Calculated properties

With PBE+D3(BJ), we obtain for monoclinic SnGeSe4 [P2/m, monoclinic] (-1% uniaxial strain along [001]) (remark: doubtful) a mean density of states in a window of roughly ±0.2 eV centred on E_F of 0.135 states/eV per atom.